DFT results

When Ni4CoFeS8 in I-4m2, #119 is calculated with HSE06 hybrid DFT, the density of electronic states g(E) within roughly 0.4 eV on either side of the Fermi level is 0.332 states/eV per atom.
When Li2RhAl in F-43m is calculated with DFT (PBEsol), the 589 nm reflectivity is 68.76 % and the refractive index at 589 nm is 1.673.
We ran r2SCAN meta-GGA on Al3InP2As2 in Amm2, #38 and found that its atomic volume is 23 Å^3/atom.
We ran v2-sregTM on a sheet of MnSnSe4 in C2/m (2 layers) (remark: doubtful) and found that its WF is 5.8 eV.
We ran r2SCAN+rVV10 on the (110) surface of CoNiCu3Al5 in P4mm (4.1 Å film) and found that its surface energy per unit area is 1.7 J/m^2.
We ran r2SCAN meta-GGA on InSc3Li4Te8 in C2/m, #12 and found that its atomic volume is 26 Å^3/atom.
We ran PET-OMat-S (machine-learned potential) on GaAl3Zn4Ag4Te12 in P1, #1 and found that its atomic volume is 31 Å^3/atom.
We ran MACE-MPA-0 (machine-learned potential) on the (001) surface of Ba3Pd3Cu in C2/m (14.9 Å film) and found that its surface energy per unit area is 0.4 J/m^2.
When the neutral oxygen vacancy (VO) (site 1 of 3) in ZrSrGeO5 in C2/c, #15 (32-atom cell, from the pure elements) is calculated with r2SCAN meta-GGA, the formation energy is 7.2 eV.
We ran mBEEF on the (100) surface plane of alpha-tellurium dioxide in P4_12_12, #92 (12.1 Å film) and found that its E_vac − E_CBM is 2.9 eV.
We ran rSCAN on a substitutional vanadium impurity at the titanium site (site 1 of 4) in Al11ZnTi4 in P4mm, #99 (25% V) and found that its density of electronic states g(E) within roughly 0.4 eV on either side of the Fermi level is 0.354 states/eV per atom.
When the (110) surface plane of Zn2IrTi in F-43m, #216 (6.5 Å film) is calculated with optB88-vdW (remark: doubtful: the cell's symmetry or starting geometry may have kept it from a lower structure), the density of electronic states g(E) within roughly 0.2 eV on either side of the Fermi level is 0.847 states/eV per atom.
We ran HSE06 hybrid DFT on a substitutional sulfur impurity at the selenium site (SSe) in NbCs2SeCl5 in I4mm, #107 (1 in 4) (remark: doubtful: it includes the strain energy of another functional's geometry) and found that its ΔE_sub is -0.3 eV.
We ran r2SCAN meta-GGA on the neutral strontium vacancy (VSr) in AlGa3Sr2 in P-6m2, #187 (24-atom cell) and found that its density of electronic states g(E) within roughly 0.4 eV on either side of the Fermi level is 0.490 states/eV per atom.
When the (010) surface of CuAlSTe in Cc (4.0 Å film) is calculated with N12 (remark: doubtful: it includes the strain energy of another functional's geometry), the surface energy per unit area is 0.2 J/m^2.
When a substitutional cadmium impurity at the calcium site (CdCa) in tetragonal calcium disilicide (1 in 18) is calculated with SevenNet-l3i5 (machine-learned potential), the ΔE_sub is 2.1 eV.
We ran r2SCAN meta-GGA on the (11-20) surface plane of In8AuPd6 in R-3, #148 (7.8 Å film) and found that its density of electronic states g(E) within roughly 0.2 eV on either side of the Fermi level is 0.402 states/eV per atom.
We ran r2SCAN+D3(BJ)-ATM on the (100) surface plane of titanium orthosilicate (TiSiO4) in P-42_1m, #113 (10.9 Å film) and found that its valence band maximum below the vacuum level is 8.0 eV.
When Ni3Fr2S4 in Fmmm, #69 is calculated with r2SCAN+rVV10, the calculated max. energy gap near EF is 1.131 eV and the calculated occupied-unoccupied gap is 1.131 eV.
When TaMo4Se10 in P1 is calculated with r2SCAN+D3(BJ), the lattice parameter a is 5.788 angstrom, the b lattice parameter is 6.661 angstrom, the lattice constant c is 8.844 angstrom, the D_calc is 7.292 g/cm³, the avg. NN distance rNN is 2.528 angstrom and the mean interlayer d-spacing is 6.376 angstrom.
When a neutral Mg interstitial in MgPb3S4 in C2/m (48-atom cell, from the pure elements) is calculated with HSE06 hybrid DFT (remark: doubtful: it includes the strain energy of another functional's geometry), the formation energy is 1.3 eV.
We ran r2SCAN meta-GGA on a substitutional titanium impurity at the gallium site (TiGa) (site 3 of 6) in AlGa6P3As4 in Cm, #8 (1 in 18) and found that its lattice parameter a is 6.833 angstrom, its b lattice parameter is 3.946 angstrom, its lattice constant c is 22.75 angstrom, its mean dopant-site bond length (CN = 4) is 2.481 angstrom and its ΔV/V (per-atom volumes) is 0.589 %.
When Ga2Ag2GeO6 in C2/m, #12 is calculated with DFT (PBEsol) (remark: doubtful), the εs is 9.
We ran DFT (PBEsol) on the (100) surface plane of Al2BP2As in I-4m2, #119 (3.6 Å film) and found that its surface energy per unit area is 0.7 J/m^2.